* C14H13NO5 (space group P-1): r2SCAN+rVV10 electron band mass 14.00 m₀
* monoclinic C₇H₁₅NaO₇Te (space group P2₁): r2SCAN+rVV10 electron band mass 2.00 m₀